Simulation summary

[PET-OMat-S (machine-learned potential)] Ag4Cu (P4/nmm): volume per atom = 17 Å³ per atom
[HSE06 hybrid DFT] monoclinic Al1 As1 Ga2 Te3 (Cm, monoclinic), (010) slab, t_film = 8.2 Å: specific surface energy = 0.3 J m-2